DFT results

Compound  Symmetry  System  Functional  Remark  Result
the Σ59 (7-13)[11-2] symmetric tilt grain boundary in CsCl-type NiAl  -  -  LAK + Landauer transport  the same calculation in r2SCAN missed its lab check on pure metals' clean boundaries  ASR (area-specific resistance) 0.737 fΩ m²; mean electron reflection probability 42.7 %; Landauer conductance per unit cross-sectional area 0.5793 ×10¹⁵ S/m²
clean Ru(0001)  -  surface Ru atom (bonded to H and 9 Ru; level with the adsorbate-free surface's top heavy atom; one of 2 alike) beside intact adsorbed SiMe3(NHSiMe3), surface coverage 0.99 nm⁻²  r2SCAN on r2SCAN+rVV10 geometries  at best metastable, as a reacted form is lower  ground-state Bader charge of Ru 0.00 e; Ru Bader charge (core-hole state, incl. hole charge) -0.27 e
bare C54-phase TiSi2(001)  -  reaction Hf(OtBu)4 → Hf(OtBu)3* + OtBu* (Hf(OtBu)4 = tetrakis(tert-butoxo)hafnium), 1.57 nm² slab cell, gas phase at 10 Pa  transition-state theory on rev-vdW-DF2//r2SCAN+rVV10  this method missed its lab check on sticking probabilities; the saddle may be that of another motion; the slab has a lower form  log10 of the first-order rate constant for reaction of the adsorbed species, in s⁻¹, at 250 °C 7.2
an adlayer of CH on Si-terminated NiSi2(111)  -  1.15 nm² cell  r2SCAN+rVV10//rev-vdW-DF2  not checked against measurements; the surface itself rearranges  mean reaction energy per adsorbate for forming the adlayer from CH4(g) and H2(g), at 5.2 nm⁻² 1.73 eV; mean reaction energy per adsorbate for forming the adlayer from CH4(g) and H2(g), at 9.5 nm⁻² 1.76 eV; mean reaction energy per adsorbate for forming the adlayer from CH4(g) and H2(g), at 10.4 nm⁻² 1.81 eV
α-Al2O3  R-3c  C on O's site, charge +3, spin 1/2, about C1 symmetry, nucleus: Al with 5 O at 1.76 to 2.07 Å and 1 C at 2.16 Å, 2.16 Å from the atom with the most spin  PBEsol on HSE06 geometries  the sign means little, as η is near 1  ²⁷Al nuclear quadrupole coupling constant (NQCC) 5.17 MHz
the fcc Ir(111) / Ti-terminated C49 TiSi2(010) junction  -  listed from the bottom up, matched at 12:6 surface cells, strained by up to 2.1%, each crystal's close-packed rows turned from the last one's by 14°  PBEsol + Landauer transport  the same calculation in r2SCAN missed its lab check on sharp joins of pure metals; an idealized interface; may not be converged  ASR (area-specific resistance) 6.96 fΩ m²; average electron reflection coefficient, incident from the bottom Ir 94.5 %; average reflection probability of electrons arriving from the overlying TiSi2 53.2 %; Landauer conductance per unit cross-sectional area 0.1061 ×10¹⁵ S/m²
gas-phase reaction Mg(SMe)2 → Mg(SMe) + SMe  -  -  a collision-limit estimate on CCSD(T)//PBE0-D3(BJ)  not checked against measurements  maximum possible log10 k∞ at 200 °C, k∞ in s⁻¹ -16.1; maximum possible log10 k∞ at 300 °C, k∞ in s⁻¹ -10.1; maximum possible log10 k∞ at 400 °C, k∞ in s⁻¹ -5.8
cobalt-doped ZrO2 in the polar Pca2_1 phase, Co on 3.12% of cation sites with compensating V_O on 1.56% of O sites  -  at zero stress, single quasirandom Zr31CoO63 supercell without domain walls, tensor axes: 1 long axis, 3 along P (P = 0 in fluorite)  GGA-PBEsol  not checked against measurements  piezoelectric coefficient e33 -1.48 C/m2; piezoelectric coefficient e31 -1.51 C/m2; piezoelectric coefficient e32 -1.84 C/m2; piezoelectric coefficient e15 -0.24 C/m2; piezoelectric coefficient e24 0.73 C/m2
monoclinic HfO2  P21/c  S on O's site, charge +2, on the O site with 3 Hf at 2.04 to 2.14 Å, atom: S with 1 O at 1.72 Å and 5 Hf at 2.49 to 3.33 Å, part of the defect  HSE06 ΔSCF on r2SCAN geometries  such values missed their lab check, which had only other elements  ΔEB(S 2p) relative to S_O (q = 0) 3.28 eV
precursor complex for the gas-phase MoOCl4 + SiCl2 → MoO(SiCl3)Cl3 insertion  -  total electron spin 0  ωB97X-D3(BJ)  -  r(Mo–Cl) of the scissile bond 2.44 Å; bond order (Mayer) of the Mo–Cl bond broken on going from reactants to products 0.73; r_Mo–Si (bond formed during the reaction) 3.56 Å; Mayer bond index of the Mo-Si bond that the reaction creates 0.04; r_Si–Cl (bond formed during the reaction) 2.44 Å; Mayer bond index of the Si-Cl bond that the reaction creates 0.50
the reaction Co(tmeda)Cl* → Co(tmeda)* + Cl* on Co/Si-terminated CoSi(100)  -  tmeda: tetramethylethylenediamine  rev-vdW-DF2  this method missed its lab check; the top lies below the separated reactants or products  forward activation barrier from the adsorbed reactant 0.40 eV
copper cluster (n = 3) on a monolayer MoSe2 support  -  most stable configuration found, no reaction with the surface  r2SCAN+rVV10  this method missed its lab check  Eb/n relative to isolated adatoms (positive = attractive) 0.55 eV; E_(N−1) + E1 − EN (adsorbed clusters and isolated adatom) 1.02 eV; E_form per atom (vs. bulk metal) 1.96 eV; Eb/n relative to isolated gas-phase atoms (positive = bound) 2.17 eV